formula & space group & system & method & remark & result \\
\hline
P2Se & P21/m, no. 11 & +1.5% biaxial strain in the (001) plane & r²SCAN+D3(BJ) & - & min. optical phonon freq. at Γ (imag. as negative) 77.63 1/cm \\
L12 VRh3 & - & +1.2% uniaxial strain along [001] & PET-MAD-S 1.6 (machine-learned potential) & - & min. optical phonon freq. at Γ (imag. as negative) 137.2 1/cm \\
Hf2V3Ni & R-3m, no. 166 & - & optB88-vdW & - & mean atomic volume 15.6 Å^3/atom \\
Y2ZrAl6 & P6/mmm, no. 191 & on the lattice of Sc2ZrAl6 & HISS & - & computed band gap 0.00 eV \\
BaAg2Si2 & I4/mmm, no. 139 & -2% biaxial strain in the (110) plane & optB88-vdW & - & electronic density of states near the Fermi level (within about 0.2 eV) 0.382 states/eV per atom; E_strain 6.764 meV/atom; average in-plane stress (tensile positive) -2.446 GPa \\
Mo4Cu & I4/m & - & EAM (force field) & without LO-TO splitting & highest Γ-point phonon frequency 251 1/cm \\
HfZr2S2Se4 & P3m1 & - & r²SCAN+D3(BJ) & - & conduction-band effective mass 0.55 m₀ \\
H2BiSbS4 & Cm, no. 8 & - & rVV10 & - & average Sb nearest-neighbor distance 2.505 Å; average Bi nearest-neighbor distance 2.674 Å \\
ScTa3Nb4 & P4/mmm, no. 123 & - & GGA-PBEsol & - & heat of formation 0.08 eV per atom \\
Ti2In & Cmcm, no. 63 & - & MS-PBEl & - & mean atomic volume 18.5 Å^3/atom \\
BaMg4O5 & C2/m, no. 12 & - & r²SCAN & - & mean atomic volume 12.3 Å^3/atom \\
Ti6AgSn & P-6m2, no. 187 & - & PET-OMat-S (machine-learned potential) & - & B_0 113 GPa \\
NaAcSbH & P-6m2, no. 187 & +2% uniaxial strain along [0001] & rVV10 & - & E_strain 2.153 meV/atom; uniaxial stress (tension positive) 1.433 GPa \\
F (fluorine) & R-3m, no. 166 & at 3 GPa & PBEsol+D3 & without LO-TO splitting & highest Γ-point phonon frequency 999 1/cm \\
ZnMg2 & I4/mcm, no. 140 & - & r²SCAN & - & electronic density of states near the Fermi level (within about 0.2 eV) 0.337 states/eV per atom \\
C11b Cr2Al & I4/mmm & +1% uniaxial strain along [100] & HSE12 & without LO-TO splitting & highest Γ-point phonon frequency 450 1/cm \\
LaMn2Ge2N & Cmmm, no. 65 & +2% biaxial strain in the (001) plane & PBEsol+DMFT & - & maximum long-time d-shell magnetic moment in the paramagnetic phase 2.601 μ_B; max. d-shell μ_inst 2.985 μ_B \\
Ba3Y & Cmmm, no. 65 & - & r²SCAN & - & electronic density of states near the Fermi level (within about 0.2 eV) 1.238 states/eV per atom; ⟨v_F⟩ 2.535 10⁵ m/s; ħω_p (directional average) 2.216 eV; product of resistivity and electron mean free path, averaged over directions 33.06 10⁻¹⁶ Ω m² \\
Al2TaC3 & P-3m1, no. 164 & +2% biaxial strain in the (10-10) plane, other dimensions held & WC & - & computed band gap 0.00 eV \\
hexagonal Na3P & P63/mmc & - & GGA-PBEsol & - & computed band gap 0.43 eV \\
SrO2 (strontium peroxide) & Cmcm, no. 63 & +2% biaxial strain in the (001) plane, other dimensions held & r²SCAN+D3(BJ) & - & E_strain 6.183 meV/atom; average in-plane stress (tensile positive) 2.713 GPa \\
Mo2Ta2C3 & C2/m, no. 12 & - & GGA-PBEsol & - & electronic density of states near the Fermi level (within about 0.2 eV) 0.408 states/eV per atom \\
FePt2 & C2/m, no. 12 & - & GGA-PBEsol & - & electronic density of states near the Fermi level (within about 0.4 eV) 0.858 states/eV per atom; degree of spin polarisation around E_F -12.54 %; maximum zone-centre phonon frequency ω_max of the modelled cell 269.6 1/cm; maximum spin magnetic moment on a single atom 2.974 μ_B \\
ScInTeS5 & P1, no. 1 & - & r²SCAN & - & min. optical phonon freq. at Γ (imag. as negative) 49.45 1/cm; average high-frequency dielectric constant 5.867; mean long-wavelength refractive index 2.422 \\
NiGe (nickel germanide) & P213, no. 198 & - & AM05 & - & electronic density of states near the Fermi level (within about 0.2 eV) 0.420 states/eV per atom \\
La2In3GaAl4 & Amm2, no. 38 & - & GGA-PBEsol & - & heat of formation -0.32 eV per atom \\
HfTiNi2W2 & Imm2, no. 44 & - & vdW-DF2 & doubtful: it includes the strain energy of another functional's geometry & formation energy referenced to the F-43m phases of HfTiNi4 and HfTiW4 132.5 meV/atom \\
SiSn & P-6m2, no. 187 & at 1.5 GPa & DFT-LDA & - & mean atomic volume 25.9 Å^3/atom \\
Ta4CSb2P & P-3m1, no. 164 & - & PET-OMat-S (machine-learned potential) & - & B_0 164 GPa \\
CdHg4SSeTe3 & Cm, no. 8 & - & HISS & - & computed smallest valence-to-conduction band gap at the same k-point 0.334 eV \\
Ta2HfNbC2 & P-1 & - & PBEsol+DMFT & - & maximum long-time d-shell magnetic moment in the paramagnetic phase 0.081 μ_B; max. d-shell μ_inst 1.683 μ_B; QP mass enhancement 1.021 \\
In4Al2AsPSb4 & C2, no. 5 & - & SG4 & doubtful: the gap is so narrow that the bands may be crossed or inverted & computed band gap 0.08 eV \\